Simulation summary

(100)-oriented Si slab with a 2×1 reconstruction and every dimer atom singly terminated by Cl, one impact of a neutral 50 eV Ar atom, incident at 55° from the normal, on a line that passes 0.91 Å from Cl 1.9 Å above the top and 1.65 Å from Si 1.2 Å below the top, slab at 0 K by r²SCAN molecular dynamics (remark: not checked against measurements; a longer run might end differently; one trajectory, not a mean) -> number of unrestored bonds in the slab between the remaining atoms, after relaxing 1, number of new bonds in the slab between the atoms that remain, after relaxing 1